DFT results

We ran HSE06 on a vacant Si site with added H near the interface between amorphous SiO2 and the amorphous InGaZnO4 beneath it (1.8 Å from interface 1 on the amorphous SiO2 side) (remark: one site in one model; a metastable level; the passivant doesn't stay bonded at the defect; the defect moves or rebonds away from this site; includes a wider rearrangement of the stack; an unsure charge correction; this method missed its lab check) and found that its (-2/-3) charge transition level above the VBM of amorphous InGaZnO4 is 1.06 eV.